Calculated properties

r2SCAN predicts that the Co_Pb defect in plumbic oxide (PbO2) [Pnma] (1 out of 8) has a lattice constant a of 8.293 Å, a lattice constant b of 3.398 Å, a lattice constant c of 5.594 Å, a mean distance from the doped site to its 7 nearest neighbours of 2.069 Å and a change in volume per atom of -1.857 %. r2SCAN predicts that the P_S defect (site 1 of 2) in Cd7S4Se3 [R3] (1 out of 8) has a lattice constant a of 10.41 Å, a lattice constant c of 9.640 Å, a mean distance from the doped site to its 6 nearest neighbours of 2.717 Å and a change in volume per atom of 0.125 %. r2SCAN gives Cs2WClBr5 [I4mm] a lattice constant a of 7.578 Å and a lattice constant c of 10.70 Å. r2SCAN gives the N_C defect (next to 6 Hf) in Hf2Ti3Al2C3 [R3m] (1 out of 12) a lattice constant a of 3.157 Å, a lattice constant c of 49.34 Å, a mean distance from the doped site to its 6 nearest neighbours of 2.239 Å and a change in volume per atom of -0.574 %. r2SCAN gives Cr substituting for V (site 1 of 3) in V5Ni [C2/m] (1 in 20) a lattice constant a of 4.197 Å, a lattice constant b of 12.03 Å, a lattice constant c of 2.996 Å, a mean distance from the doped site to its 8 nearest neighbours of 2.472 Å and a change in volume per atom of -0.625 %. r2SCAN predicts that Pd2GeSi [P4mm] has a lattice constant a of 3.438 Å and a lattice constant c of 5.062 Å. r2SCAN gives the Ga_Zn defect in Sr3Pt7Zn2 [C2/m] (1 out of 6) a lattice constant a of 9.661 Å, a lattice constant b of 5.577 Å, a lattice constant c of 9.096 Å, a mean distance from the doped site to its 6 nearest neighbours of 2.553 Å and a change in volume per atom of 0.164 %. PBEsol predicts that the Fe_Pt defect in FeSi-type PtAl (1 out of 16) has a lattice constant a of 4.857 Å, a mean distance from the doped site to its 7 nearest neighbours of 2.569 Å and a change in volume per atom of -0.666 %.